Computed values

compound & space group & system & method & remark & result \\
\hline
(101)-oriented α-cristobalite SiO$_2$ with a single-silanol surface concentration of 4.9 × 10¹⁴ cm⁻² & - & surface O atom (bonded to H and Si, and to Hf of the adsorbate; level with the adsorbate-free surface's top heavy atom) beside the adsorbed product of the step O-Hf(NEt2)3* + H → O-Hf(NEt2)2* + HNEt2 (earlier: Hf(NEt2)4 binds at O-H and loses NEt2 as HNEt2), adsorbate coverage of 0.61 per nm² & r2SCAN+rVV10 & the product may have lower forms & O-H bond distance 0.97 angstrom; O-Si bond distance 1.65 angstrom; interatomic distance of the O-Hf bond (substrate to adsorbate) 2.48 angstrom \\
monoclinic HfO$_2$ & - & magnesium–sulfur defect pair (MgHf–SO), charge -2, on the O site with 3 Hf at 2.04 to 2.14 Å, atom: Mg with 5 O at 1.96 to 2.40 Å and 1 S at 2.32 Å, part of the defect & HSE06 ΔSCF on r2SCAN geometries & such values missed their lab check, which had only other elements; the frozen core may make Mg's shifts 10 to 20% too large & Mg 2p XPS chemical shift vs. Mg on the Hf site (q = -2) -0.56 eV \\
hydroxylated α-phase Al$_2$O$_3$(0001) at 15.3 bridging OH per nm² & - & reaction O-GaEt2* + H2O → O-GaEt(OH)* + C2H6 (co-reactant's ligand exchange; following O-H* + GaEt3 → O-GaEt2* + C2H6; the grafted Ga is bonded to one O and one OH of the surface), simulation cell of area 1.37 nm² & r2SCAN+rVV10 & - & saddle-point distance R(H···C) of the bond formed in the reaction 1.43 angstrom; saddle-point distance R(Ga···O) of the bond formed in the reaction 2.04 angstrom; saddle-point distance R(O···H) of the bond broken in the reaction 1.24 angstrom; saddle-point distance R(Ga···C) of the bond broken in the reaction 2.27 angstrom; imaginary wavenumber of the transition state (lower limit) 1262 1/cm \\
Ru & Fm-3m, no. 225 & (311) cleavage, split where the atomic layer spacing is 1.14 Å & r2SCAN meta-GGA & r2SCAN probably overstates the clean faces' magnetism & decohesion energy without relaxation at a separation of 1.4 Å beyond the equilibrium interplanar spacing 4.419 J m-2; decohesion energy without relaxation at a separation of 1.9 Å beyond the equilibrium interplanar spacing 5.441 J m-2; decohesion energy without relaxation at a separation of 2.6 Å beyond the equilibrium interplanar spacing 6.210 J m-2; decohesion energy without relaxation at a separation of 3.6 Å beyond the equilibrium interplanar spacing 6.602 J m-2; energy per unit area to pull the two halves far apart without relaxation 6.734 J m-2 \\
amorphous-phase In$_2$O$_3$ & - & O atom (bonded to 4 In; 3.94 Å from the defect) at an O vacancy holding one H (charge +1; as H on metal; the missing O was bonded to 4 In; nearest metals In at 2.0 Å, In at 2.4 Å, In at 2.5 Å, In at 2.6 Å and In at 3.4 Å) & r2SCAN meta-GGA & not checked against measurements; a learned potential made the glass; without the cell's charged background, about 0.2 eV higher per unit of positive charge; with the core hole its sign may differ & O 1s XPS binding energy shift (initial-state approximation) referenced to the mean of all O sites in the defect-free film -0.05 eV; initial-state O 1s core-level binding energy shift relative to the same atom in the defect-free structure 0.01 eV \\
thermal ALD of IrSi on Si-terminated IrSi(011) (axes b < a < c) from Ir(acac)3, then SiHCl3, then H2 & - & doses: 10 Pa for 2 s then 100 Pa for 10 s then 100 Pa for 10 s, with 5 s purges, acac: acetylacetonate & a mean-field microkinetic model on optB88-vdW//rev-vdW-DF2 (worse than guessing on published processes) & this model missed its lab check; growth from the precursor alone may be false; the model has no sink for the precursor's carbon, so any that stays limits growth; some by-products' volatility is assumed; no growth of IrSi, with solid SiO2 favoured; that may be false, as this functional puts deposition too far uphill; not yet steady & net Si GPC at 200 °C 0.021 atoms/nm² \\
clean Si(001)-(2×1) surface & - & band of the twist of GeH2 bonded to two Ge (one mode per cell) at the reacting site after the step Ge2H6(g) → Ge2H5* + H* (at the two atoms of one dimer (bare Ge and bare Ge)), simulation cell of 2.4 nm² & r2SCAN+rVV10 & not checked against measurements; the product may have lower forms & surface-normal component of the infrared intensity per cell 0.7 km/mol \\